Simulation summary

formula & symmetry & system & theory & result \\
\hline
Hf6VAs2 & P31m & - & HSEsol & DOS within ~0.4 eV of EF 0.562 states/eV per atom \\
Ca2MnBiO6 & C2/m, no. 12 & - & TASK & DOS within ~0.4 eV of EF 0.145 states/eV per atom; spin polarization around the Fermi energy -6.50 %; largest local spin magnetic moment μ_spin 3.294 μB \\
NaBa3Nb2O9 & P-3m1 & neutral O vacancy (next to 2 Nb), 30-atom cell & GGA-PBEsol & DOS within ~0.4 eV of EF 0.000 states/eV per atom \\
Sr2NiTaO6 & I4/m & neutral Ta-on-Sr antisite, 40-atom cell & r²SCAN & DOS within ~0.4 eV of EF 0.165 states/eV per atom; spin polarization around the Fermi energy 42.46 %; net spin magnetisation per cell 7 μB; largest local spin magnetic moment μ_spin 1.515 μB \\
RhCu2 & P-3m1 & Ag substituting for Rh, 1 in 9 & rev-vdW-DF2 & DOS within ~0.4 eV of EF 0.706 states/eV per atom \\
Ga3Al3N5As & P3m1 & neutral Al vacancy (site 3 of 3), 48-atom cell & HSE & DOS within ~0.4 eV of EF 0.065 states/eV per atom \\
Ru3Ir2 & P-6m2 & - & r²SCAN & DOS within ~0.4 eV of EF 0.864 states/eV per atom \\
1T-NbSe2 & - & point defect Sb_Nb, sublattice concentration 1/9 & GGA-PBEsol & DOS within ~0.4 eV of EF 0.495 states/eV per atom \\